the reaction Al(hfac)(CH3)2* → Al(hfac)(CH3)* + CH3* on Rh(100), hfac: hexafluoroacetylacetonate by optB88-vdW//rev-vdW-DF2 (remark: the same calculation in rev-vdW-DF2 missed its lab check) => activation barrier from the adsorbed reactant 0.05 eV, energy of the transition state relative to the gas-phase reactant -2.62 eV
GeSe₂ glass, reaction Ge-Se + HCl → Ge-Cl + H-Se of one molecule with one Ge-Se bond, for one 2.44 Å Ge–Se bond chosen for its low-energy transition state, attacked Ge coordinated by 2 Se, leaving Se by 2 Ge, Ge–Se–Ge angle 94° by rev-vdW-DF2 on r²SCAN+rVV10 geometries (remark: barely checked against measurements; a learned potential made the glass; probably about 0.2 eV too low, to judge by coupled cluster on molecules; the attacked bond doesn't fully break) => transition-state energy (relative to the free gas and the empty glass) 0.39 eV, activation barrier (from the molecule's lowest state beside the bond) 0.54 eV
NH₂-functionalized (101) face of α-cristobalite SiO₂ (4.9 groups/nm²), band of the Si-N stretch of NH2 bonded to Hf and Si (2 modes per cell) at the reacting site after the step N-H* + HfCl4 → N-HfCl3* + HCl, cell area 1.6 nm² by HSE06-D3(BJ) (remark: one of several forms of this termination; the product may have lower forms) => mean length of the stretching bonds 1.740 Å
amorphous In-Ga-Zn oxide (In:Ga:Zn = 3:1:2), O atom (bonded to 1 In, 1 Ga and 1 Zn; to 1 In, 1 Ga and 2 Zn without the defect; 2.60 Å from the defect) at an O vacancy (charge 0; the missing O was bonded to 3 In; nearest metals In at 1.9 Å, In at 1.9 Å, In at 2.3 Å, Zn at 3.5 Å and Zn at 3.5 Å) by HSE06 on r²SCAN geometries (remark: such values missed their lab check; a learned potential made the glass) => quadrupole coupling C_Q of ¹⁷O 5.28 MHz
In on Ta's site in amorphous TaC, mean over sites by r²SCAN (remark: not checked against measurements; a learned potential made the glass; some hops differ from the host atom's; sites were chosen for an easy hop of the host's atom) => binding energy to a neighbouring Ta vacancy (positive if they attract) 0.72 eV
Co at the Mo(110)/TiN(111) coincidence interface with N-terminated TiN, one solute per 0.98 nm² of interface, lattice-matched at 14:13 surface cells with a 0.8° twist, mismatch strain of 0.2% and -2.7% taken up by TiN by PBEsol (remark: the same calculation in r2SCAN missed its lab check; an idealized interface, with no sites tried inside the TiN; the fracture surfaces are metastable) => Rice-Wang change in the work of separation per solute atom (negative if embrittling) (solute on the TiN fracture surface) -1.15 eV
reaction Ir(CH2CHCHCH2)(Cp)* → Ir(Cp)* + CH2CHCHCH2* on Ir(211) precovered with 7.7 CO per nm², surface cell area 1.82 nm² by RPBE//rev-vdW-DF2 (remark: the saddle has no imaginary mode on a rigid slab) => energy of the transition state relative to the gas-phase reactant 1.01 eV, energy of the transition state less that on the clean surface, both relative to the gas 2.71 eV
clean (100) surface of TiN, F atom (bonded to Ti of the surface) of the adsorbed product of the step WF6 → WF5* + F*, at a coverage of 0.86/nm² by r²SCAN ΔSCF on r²SCAN+rVV10 geometries (remark: its lab check passed, but had no case like this; the program warned about the relaxation's electronic state; the product may have lower forms) => core-level F 1s binding energy (from the Fermi level, calibrated to one measured line) 683.91 eV
amorphous oxide of Ga and Zn in the atomic ratio 2:1, O atom (of a hydroxyl; neighbours Ga at 1.91 Å (which has 5 O), Zn at 1.93 Å (4 O); H at 0.984 Å; 0.98 Å from the defect) at interstitial H (charge +1; as a hydroxyl; nearest metals Ga at 2.4 Å, Ga at 2.5 Å, Zn at 2.5 Å, Ga at 2.6 Å and Ga at 3.4 Å), 1 eV broadening applied, energy calibrant: measured ZnO peak by r²SCAN with half a core hole (remark: not checked against measurements; a learned potential made the glass; includes a lasting rearrangement of the glass) => peak cross-section of the O K-edge absorption (1st of 4 peaks) 1.12 Mb, peak cross-section of the O K-edge absorption (2nd of 4 peaks) 1.10 Mb, peak cross-section of the O K-edge absorption (3rd of 4 peaks) 1.13 Mb, peak cross-section of the O K-edge absorption (4th of 4 peaks) 0.59 Mb
theta-Al₂O₃ [No. 12], complex formed by F incorporated on the O sublattice and F incorporated on the O sublattice, charge -1, spin 1/2, on the O site with 3 Al at a mean 1.83 Å and the O site with 3 Al at a mean 1.79 Å, about C1 symmetry, nucleus: Al with 5 O at 1.88 to 2.04 Å, 2.86 Å from the atom with the most spin by DD-PBE0 on HSE06 geometries => quadrupole coupling eQVzz/h of ²⁷Al -4.91 MHz, net spin on the atom (in its Voronoi cell) 0.242 electrons
ordered PbZr₀.₅Ti₀.₅O₃ [No. 160], Fe interstitial by r²SCAN (remark: this charge state isn't settled) => distance from the Fe atom to its nearest neighbour, O (charge +2) 1.90 Å, distance from the Fe atom to its nearest neighbour, O (charge +1) 2.03 Å
abstraction reaction Ru(cymene)(chd) + CH₃ -> Ru(cyclo[C(CH(CH₃)₂)CHCHC(CH₂)CHCH])(chd) + CH₄ (gas phase), chd: 1,3-cyclohexadiene, cymene: p-cymene by r²SCAN-D4//ωB97X-D3(BJ) (remark: the same calculation in ωB97M-V missed its lab check on transition metals' reaction enthalpies) => reaction enthalpy at 298 K -61.6 kJ/mol
RuTi [Pm-3m], Sb migration by the vacancy mechanism, on Ru's site, paired with a vacancy of Ru by RPBE on r²SCAN geometries (remark: the same calculation in r2SCAN missed its lab check; a structure wasn't relaxed in its final electronic state; an upper bound) => activation energy of diffusion at a fixed vacancy concentration 3.68 eV
interstitial O near the interface of ZrO₂/SiO₂ on Si(001), 6.5 Å into the Si from interface 1, the upper (001) face of Si against SiO2, bonded to 2 Si at charge 0, Fermi level at the VBM of Si, against O2 molecules by HISS (remark: one site in one model; not converged with the cell's size; not checked against measurements) => formation energy (charge 0) -3.02 eV
beta-Ga₂O₃, complex formed by C incorporated on the O sublattice and an O monovacancy, charge -1, spin 1/2, on the O site with 3 Ga at a mean 1.91 Å and the O site with 4 Ga at a mean 2.01 Å, about Cs symmetry, nucleus: O with 3 Ga at 1.83 to 1.93 Å, 1.86 Å from the atom with the most spin, mean of 2 alike by HSE06 (remark: this charge is never the stable one) => isotropic ¹⁷O hyperfine coupling a -55.8 MHz, axial ¹⁷O hyperfine coupling b (A∥ = a + 2b) -10.9 MHz, quadrupole coupling eQVzz/h of ¹⁷O 6.69 MHz, field-gradient asymmetry η 0.14, net spin on the atom (in its Voronoi cell) 0.066 electrons, net s spin on the atom (in its PAW sphere) 0.006 electrons
Ge(100)-(2×1) with singly H-capped dimer atoms and 18.8 O/nm² adsorbed, 1.28 nm² surface cell by HSE06//r²SCAN+rVV10 (remark: a rebuilt layer, which a real surface needn't reach; r2SCAN+rVV10 missed its lab check on level shifts) => highest occupied level of the slab's upper half (relative to vacuum) -6.73 eV, lowest unoccupied level of the slab's upper half (relative to vacuum) -4.98 eV
Ga1 N1, Ag incorporated on the Ga sublattice, charge -1, spin 1/2, about C3v symmetry, nucleus: Ga with 4 N at 1.95 to 1.96 Å, 7.3 Å from the atom with the most spin by HSE06 (remark: the isotropic part lacks core polarization) => principal ⁶⁹Ga hyperfine value (smallest in size) 8.56 MHz, principal ⁶⁹Ga hyperfine value (middle in size) 8.56 MHz, principal ⁶⁹Ga hyperfine value (largest in size) 11.2 MHz
monoclinic HfO₂ [No. 14], complex formed by W incorporated on the Hf sublattice and Y incorporated on the Hf sublattice, charge -1, spin 1, about C1 symmetry, nucleus: Hf with 7 O at 2.00 to 2.29 Å, 3.4 Å from the atom with the most spin by HSE06 (remark: hardly checked against measurements for such a metal; the isotropic part lacks core polarization) => isotropic ¹⁷⁷Hf hyperfine coupling a 4.40 MHz, axial ¹⁷⁷Hf hyperfine coupling b (A∥ = a + 2b) 0.41 MHz
transition state for diffusion of N into the Si-terminated hexagonal MoSi2(10-11) surface, N adlayer at 9.8 atoms nm⁻², 7 per cell, its weakest-bound atom between the most stable site no deeper than 2.15 Å and the most stable site 2.15–4.3 Å deep, other adatoms left on the surface by rev-vdW-DF2 (remark: the layer reconstructs the surface, and other reconstructions may be lower) => largest displacement of a host atom (in the cell, from all its N atoms together) 1.65 Å, strain energy of the host lattice (in the cell, from all its N atoms together) 6.59 eV
amorphous oxide with a metal composition of In:Ga:Zn = 2:3:1, O atom (bonded to 2 Ga; to 2 In and 2 Ga without the defect; 2.70 Å from the defect) at an O vacancy with one H 2.9 Å away (charge -1; as H on metal; the missing O was bonded to 2 In and 2 Ga; the metals nearest to the vacant site are Zn at 0.9 Å, In at 2.2 Å, In at 2.4 Å, Ga at 2.6 Å and Zn at 3.4 Å) by r²SCAN (remark: such values missed their lab check; a learned potential made the glass; metals trap two of the electrons, and in HSE06 such forms are almost never as stable as charge +1) => quadrupole coupling C_Q of ¹⁷O -4.17 MHz, field-gradient asymmetry η 0.77
isolated Pt adatom at the A-type step (square microfacet) of Zr(0001) by RPBE (remark: the program warned about an electronic state; the slab's magnetism may be an artefact) => energy at the step's foot relative to the terrace -0.372 eV
amorphous oxide with a metal composition of In:Ga:Zn = 2:1:2, O atom (bonded to 2 In and 2 Zn at 2.03 to 2.18 Å), defect-free, melt-quenched sample 5 by r²SCAN (remark: such values missed their lab check; a learned potential made the glass) => quadrupole coupling C_Q of ¹⁷O -3.03 MHz, field-gradient asymmetry η 0.07
arsenic vacancy near the Al₂O₃/In₀.₅Ga₀.₅As(110) interface, at 5.0 Å into In₀.₅Ga₀.₅As off interface 1, the In₀.₅Ga₀.₅As (110) upper face bordering Al₂O₃, with bonds to 2 Ga and 2 In by HSE06 (remark: one site in one model) => net spin moment (charge state 0) 1 μB, shortest distance across the vacancy, In-In (charge state 0) 3.11 Å, largest Hirshfeld spin of one atom, on Ga (charge state 0) 0.22 μB
InGaZnO₄ in the amorphous phase, H atom (neighbours Zn at 1.58 Å (which has 4 O), Zn at 1.90 Å (4 O); nearest O at 2.32 and 2.70 Å) at an O vacancy with one H 2.7 Å away (charge -1; as H on metal; the missing O was bonded to 1 In and 3 Zn; the metals nearest to the vacant site are In at 1.4 Å, Zn at 2.2 Å, Zn at 2.4 Å, Zn at 3.0 Å and In at 3.2 Å) by HSE06 on r²SCAN geometries (remark: such values missed their lab check, which had only other elements; a learned potential made the glass; metals trap two of the electrons, and in HSE06 such forms are almost never as stable as charge +1; includes a lasting rearrangement of the glass) => quadrupole coupling C_Q of ²H 0.078 MHz, field-gradient asymmetry η 0.14